ωB97M-V//ωB97X-D3(BJ) gives the gas-phase dissociation SnH2(iPr) → SnH2 + iPr (remark: not checked against measurements) a bond cleavage energy at 0 K of 1.39 eV.
LAK on r2SCAN geometries gives an In atom (bonded to 5 O; to 6 O without the defect; 2.68 Å from the defect) at an O vacancy (charge +2; the missing O was bonded to 2 In, 1 Ga and 1 Zn; nearest metals Ga at 2.1 Å, In at 2.2 Å, In at 2.7 Å, Zn at 2.9 Å and Ga at 3.1 Å) in amorphous InGaZnO4 of low density (4.75 g/cm³) (remark: such values missed their lab check, which had only other elements; a learned potential made the glass; includes a lasting rearrangement of the glass) a ¹¹⁵In nuclear quadrupole coupling constant (C_Q) of 335 MHz.
HSE06 gives polar orthorhombic (Pca21) Hf0.5Zr0.5O2 with N on 6.25% of the anion sites and compensating vacancies on 3.12% of the O sites (stress-free, one quasi-random Hf16Zr16O58N4 cell, single domain, axis 1 the long one and 3 along the polarization as counted from fluorite) (remark: not checked against measurements) a piezoelectric coefficient e31 of -0.46 C/m2, a piezoelectric coefficient e32 of -0.98 C/m2, a piezoelectric coefficient e15 of -0.08 C/m2 and a piezoelectric coefficient e24 of 0.87 C/m2.
r2SCAN predicts that the fcc Rh(111)/hcp Re(0001)/fcc Rh(111) heterostructure with an Re thickness of 4 atomic planes (bottom to top, strain up to 1.7%, close-packed rows parallel, leads aligned) (remark: an idealized interface; a lower structure may exist) has a net Bader charge of the lower Rh normalized to interface area of -3.0 e/nm², a Bader charge transfer per unit area, Re (positive when the Re donates electrons) of 6.0 e/nm² and a net Bader charge per unit area of the upper Rh of -3.0 e/nm².
optB88-vdW//r2SCAN+rVV10 gives the reaction Hf(MeCp)2Me(OMe) → Hf(MeCp)2(OMe)* + Me* (Hf(MeCp)2Me(OMe) = methoxo(methyl)bis(methylcyclopentadienyl)hafnium) at a full inhibitor layer of pyridine (bound by pyridine → C5H4N* + ½ H2; 4.7 per nm²), less one molecule per cell, on clean tungsten (110) surface (1.48 nm² surface unit cell) (remark: not checked against measurements) an apparent activation energy relative to the separated reactants of 1.21 eV, an Ea from the adsorbed state of 2.28 eV and an inhibitor-induced shift in transition-state energy (inhibited minus uninhibited surface, each at its best site) of 3.62 eV.
r2SCAN+rVV10 gives HfO2, o-phase, Pbca, antipolar (epitaxially strained to the (011) plane of the polar phase at +2% biaxial strain, in its own lowest-energy orientation) a mean atomic charge of Hf from Bader analysis of 2.73 e and a mean atomic charge of O from Bader analysis of -1.37 e.
rev-vdW-DF2 predicts that the dissociation of Al(N(CH3)2)2(Me-amd)* into Al(N(CH3)2)2* and Me-amd* on Al/Co-terminated CoAl(110) (Me-amd: N,N'-dimethylacetamidinate) (remark: this method puts whole depositions too far uphill) has a ΔrE for separately adsorbed species of -0.55 eV.
CCSD(T)//ωB97X-D3(BJ) gives MoH⁻ formation through loss of neutral CO in DEA to gaseous MoH(CO) (remark: not checked against measurements; a ground state's spin is unsure; spin-contaminated) an Eth (thermochemical, 0 K) of 0.27 eV.
ωB97M-V without VV10//ωB97X-D3(BJ) predicts that gaseous SiH3(OSiMe3) (name: (trimethylsiloxy)silane) (remark: not checked against measurements) has a mean electronic polarisability at zero frequency of 13.6 Å^3.
r2SCAN+rVV10 gives the removal of one surface atom as TiF4(g) on initially clean rutile TiO2(110) with 3.5 adsorbed HF molecules per nm² (surface unit cell of 1.15 nm²) (remark: not checked against measurements; a rebuilt layer, which a real surface needn't reach; an upper bound; sensitive to the slab's thickness) an energy of removal at the most favourable site found, using surface ligands where any are needed of 5.23 eV.
ωB97M-V/SMD//B3LYP-D4 predicts that the transition state in the aqueous cleavage of the Sc-O bond of Sc(OH)2(H2O)-OSc(OH)2(H2O) (a cluster model of Sc2O3) by OH⁻ (3 further explicit waters, etchant at 1 mol/L, hydrolysis; at this point: Sc-O breaks) has a Wiberg index of the scissile Sc–O bond to the leaving group of 0.07, a partial charge on the central Sc from IAO population analysis of 1.36 e and an intrinsic atomic orbital (IAO) charge of the departing oxygen of -0.90 e.
r2SCAN with semicore states predicts that an In atom (bonded to 5 O at 2.07 to 2.18 Å) (the higher in coupling of 2 such) in a-InGaZnO (In:Ga:Zn = 3:1:2) (sample 5, generated by quenching, no defect introduced) (remark: such values missed their lab check, which had only other elements; a learned potential made the glass) has a ¹¹⁵In nuclear quadrupole coupling constant (C_Q) of 233 MHz.
PBEsol gives the band of the Si-O stretch of OH bonded to Si (mixed with the motion of the slab's own bonds; the lower in wavenumber of 2 such; one mode per cell) at the reacting site before the step O-H* + O-SiH3* → (O)2SiH2* + H2 (earlier: SiH3(NiPr2) binds at O-H and loses NiPr2 as HNiPr2) on OH-terminated amorphous SiO2 (4.1 OH nm⁻²) (1.5 nm² supercell) (remark: such values missed their lab check in r2SCAN+rVV10; one small patch, and a learned potential made the glass) a harmonic frequency ω of 908 cm⁻¹.
PBEsol on r2SCAN geometries gives Ta on Al's site in TiAl3 (I4/mmm) (the lowest of the inequivalent sites) (remark: not checked against measurements) a dissolution energy of Ta with elemental bulk Ta and Al as reference states of 0.72 eV.
PBEsol gives polar o-ZrO2 with 6.25% of the cations replaced by Ga and 1.56% of the O sites left vacant as compensation ((001) film, biaxial strain ε = +1%, one quasi-random cation arrangement in a Zr30Ga2O63 cell) (remark: not checked against measurements) a tr(ε^S)/3 (static, relative) of 30.0, a through-thickness static dielectric constant at fixed strain of 35.5, an average high-frequency dielectric constant ε∞ of 5.43, a long-axis (a) static dielectric constant, strain-clamped of 22.9, a static dielectric constant along b at fixed strain of 31.5 and an εcc(0) at fixed strain, c being the polar axis of 35.5.
rev-vdW-DF2 gives Cl adlayer on the Ir(111) surface (1.03 nm² surface supercell) a work function Φ at 9.7 nm⁻² of 6.11 eV, an average Bader charge per adsorbate at a coverage of 9.7 nm⁻² of -0.29 e, a work function Φ at 10.7 nm⁻² of 5.95 eV, an average Bader charge per adsorbate at a coverage of 10.7 nm⁻² of -0.28 e, a work function Φ at 11.6 nm⁻² of 5.80 eV and an average Bader charge per adsorbate at a coverage of 11.6 nm⁻² of -0.24 e.
r2SCAN gives O at the Σ19 (116)[1-10] symmetric tilt grain boundary in bcc Mo (area per solute atom of 0.61 nm²) (remark: not checked against measurements) a free surface segregation energy E_seg (bulk Mo interstitial reference, most stable site on either fracture surface, exothermic negative) of -4.25 eV.
rev-vdW-DF2 predicts that the reaction AlFI* → AlI* + F* on Al/Rh-terminated RhAl(110) (remark: this method missed its lab check; a pose with a barely broken bond is lower) has an activation barrier relative to the adsorbed reactant of 0.95 eV.
harmonic transition-state theory on RPBE//rev-vdW-DF2 gives the CHCHCHCHCO + O → CCHCHCHCO + OH reaction with all species adsorbed on Rh(111) a 200 °C forward rate constant per site at unit coverages, log10(k/s⁻¹) of -1.4, a 300 °C forward rate constant per site at unit coverages, log10(k/s⁻¹) of 1.2, a 400 °C forward rate constant per site at unit coverages, log10(k/s⁻¹) of 3.0 and a log10 of the backward rate constant in site⁻¹ s⁻¹ at 300 °C and unit coverages of 3.8.
HSE06 on r2SCAN+rVV10 geometries predicts that antipolar orthorhombic (Pbca) Hf0.5Zr0.5O2 with Ti on 6.25% of the cation sites (clamped to the polar phase's (001) plane at +2% biaxial strain, in its own lowest orientation, one quasi-random Hf15Zr15Ti2O64 cell) (remark: not checked against measurements) has a calculated bandgap (counting any defect levels) of 4.61 eV.
LDA gives substitutional Co on the Al site at the Σ5(310)[001] symmetric tilt grain boundary of CsCl-type NiAl (boundary loaded with 1.29 solute atoms per nm²) a Co impurity moment of 0.95 μB.
rev-vdW-DF2 predicts that CH3O-covered Ni(111) (0.85 nm² surface supercell) (remark: the surface itself rearranges; at best metastable in rev-vdW-DF2; a forced packing, past saturation) has a work function Φ at 11.8 nm⁻² of 4.03 eV and an average Bader charge per adsorbate at a coverage of 11.8 nm⁻² of -0.51 e.
ωB97X-D3(BJ) gives the transition state for the gas-phase ligand-exchange reaction HfF4 + SiH2Cl2 → HfClF3 + SiH2ClF (reaction path with spin multiplicity 1) a bond-breaking Hf···F distance of 2.16 angstrom, a Hf–F Mayer BO (bond being broken) of 0.38, a bond-breaking Si···Cl distance of 2.42 angstrom, a Si–Cl Mayer BO (bond being broken) of 0.57, a d(Hf–Cl) of the forming bond of 2.50 angstrom and a MBO(Hf···Cl) for the bond being formed of 0.63.
rev-vdW-DF2 gives MoP (P-6m2) a maximum phonon frequency without LO-TO splitting of 427 cm⁻¹, a phonon zero-point energy of 0.053 eV per atom and a molar vibrational entropy at 298 K (per mole of formula units) of 42.5 J/(mol K).